* SrTaF7 [P21/m], (010) surface, 10.8 Å film: HSE06 hybrid DFT average nearest-neighbour interatomic distance 2.009 Å, z_max − z_min of the slab's atomic positions 10.76 Å, shortest interatomic distance d_min 1.854 Å
* CaZn3Ga [I4mm], (100) surface, 4.2 Å film: HISS N(E) within ~0.2 eV of EF 0.461 states/eV per atom
* BaScAuS3 [Cmcm]: PBE0 computed largest energy gap near the Fermi level 2.765 eV, computed HOMO-LUMO gap 2.765 eV
* Cu2ZnSnS4 [P-42c], neutral Zn interstitial, 32-atom cell: r2SCAN0 computed largest energy gap near the Fermi level 1.498 eV, computed HOMO-LUMO gap 1.498 eV
* Ca2PdCuAl4 [Amm2], (010) surface, 10.4 Å film: HISS (remark: doubtful: it includes the strain energy of another functional's geometry) surface formation energy 1.29 J/m²
* TiNb(110) surface [I4/mmm], 11.4 Å thick: r2SCAN+SOC N(E) within ~0.2 eV of EF 1.427 states/eV per atom
* InSb [Cmcm]: r2SCAN meta-GGA cell length a 6.074 Å, unit cell dimension b 6.161 Å, c-axis length 18.42 Å
* LaRhGa, (10-10) film, about 12 Å thick (on the ordered crystal's own axes), with Nd for the outermost La: DFT (PBEsol) N(E) within ~0.2 eV of EF 1.098 states/eV per atom, degree of spin polarisation around EF 38.43 %, maximum spin magnetic moment on a single atom 3.309 Bohr magnetons
* Ba3Ga2(110) surface [C2/c], 18.4 Å thick: HSE06 hybrid DFT (remark: doubtful: it includes the strain energy of another functional's geometry) surface formation energy 0.37 J/m²
* RbKSn2Bi2 [P3m1], neutral K interstitial, periodic cell with 24 atoms: r2SCAN meta-GGA computed HOMO-LUMO gap 0.000 eV
* CsAuH3(100) surface [I4/mmm], 6.2 Å thick: DFT (PBEsol) E_vac − E_VBM 4.85 eV
* FeMn4CoPt4 [Amm2]: r2SCAN meta-GGA N(E) within ~0.4 eV of EF 0.674 states/eV per atom, degree of spin polarisation around EF -37.32 %, maximum spin magnetic moment on a single atom 4.152 Bohr magnetons
* BaMgF4, film with its surfaces parallel to the (010) planes, roughly 7 Å in thickness, outermost F sites occupied by Cl: DFT (PBEsol) electron affinity χ 3.06 eV
* Cd4HgS4Se(010) surface [Cm], 8.3 Å thick: HSE06 hybrid DFT E_vac − E_VBM 6.41 eV
* InTaO4(100) surface [Cmmm], 6.8 Å thick: r2SCAN+D3(BJ)-ATM surface formation energy 1.96 J/m²
* Sc4HfPd5 [P4/mmm], (110) surface, 9.2 Å film: DFT (PBEsol) surface formation energy 1.39 J/m²